{"formula": "MoO2Cl2 adsorbed on the clean ZrN(100) surface", "case": "molecular adsorbate, areal density 0.73 nm⁻²", "xc": "vdW-DF2", "remark": "the same calculation in r2SCAN+rVV10 missed its lab check", "adsorption energy (negative if bound) [eV]": -5.64}